Computed values

Tl2PbBeCl6 (R3) by r2SCAN+rVV10 shifted to the HSE06 gap → n⊥c (λ = 589 nm) 1.95, nc(589 nm) 1.89
LaSc3S6 (P21/m) by r2SCAN meta-GGA → nearest-neighbour Sc–S distance 2.51 Å, nearest-neighbour La–S distance 2.91 Å
C11H5N3O4 (P-1) by r2SCAN+rVV10 → nearest-neighbour C–H distance 1.08 Å, nearest-neighbour C–N distance 1.16 Å, nearest-neighbour O–N distance 1.23 Å, nearest-neighbour C–O distance 1.34 Å, nearest-neighbour spacing d(C–C) 1.37 Å
La7FeBr12 (R-3) by r2SCAN+rVV10 → electron mass m* in the basal (ab) plane 3.2 m0, me* along c 10 m0
Ba4RhSbO8 (Cmmm) by r2SCAN meta-GGA → effective mass of electrons 0.87 m0
Y4Sc (I4/mmm) by r2SCAN meta-GGA → dip position in the reflection spectrum 390 nm, dip reflectivity R_dip 44 %
Hf2PdAg3 (P4mm) by r2SCAN meta-GGA → single-crystal elastic constant C11 172 GPa, single-crystal elastic constant C12 147 GPa, single-crystal elastic constant C13 103 GPa, single-crystal elastic constant C33 230 GPa, single-crystal elastic constant C44 66.3 GPa, single-crystal elastic constant C66 110 GPa
Ni2TaSn (P63/mmc) by r2SCAN meta-GGA → volume per atom 14.7 A^3/atom
Rb3GeSe3 (C2/m) by r2SCAN+rVV10 → electron DOS effective mass 1.0 m0, conduction band effective density of states Nc at room temperature 2.7e+19 per cm³, spacing of the two lowest CBs 1.03 eV, hole eff. mass 1.4 m0, m*_DOS,h 2.2 m0, NV (300 K) 8.2e+19 per cm³
CoUSe3 (Pnma) by r2SCAN meta-GGA → EFG tensor eigenvalue Vzz for Co -2.59 ×10²¹ V/m², asymmetry parameter of the electric field gradient at Co 0.52, modulus of the cobalt nuclear quadrupole coupling e²Qq/h 26.3 MHz, highest NQR transition frequency for Co 5.48 MHz
CaFeV(P2O7)2 (P1) by r2SCAN+U shifted to the HSE06 gap → refractive index n at 47° from [010] (λ = 589 nm) 1.71, refractive index n for 589 nm light polarised at 32° to the c axis 1.77, index of refraction at 40° to the a-axis for a wavelength of 589 nm 1.79
Zn2MnNpO6 (R-3) by r2SCAN+U → net spin moment 0.60 Bohr magnetons per atom
(H3O)LiSO4 (Pna21) by r2SCAN meta-GGA → effective mass of electrons 0.59 m0
Sr2RhCu3As4 (P-4m2) by r2SCAN meta-GGA → 4d-projected local density of states at the Fermi level per eV per strontium atom 0.26, 4d-projected local density of states at the Fermi level per eV per rhodium atom 0.92, 3d-projected local density of states at the Fermi level per eV per copper atom 0.13, 4s-projected local density of states at the Fermi level per eV per arsenic atom 0.036, 4p-projected local density of states at the Fermi level per eV per arsenic atom 0.35
Tl2CrUCl8 (P-1) by r2SCAN+U+rVV10 → calculated energy band gap 0.81 eV
MgCdSnO4 (Imma) by r2SCAN shifted to the HSE06 gap → a-axis refractive index at 589 nm 1.90, n (E ∥ b, λ = 589 nm) 1.96, nc(589 nm) 1.95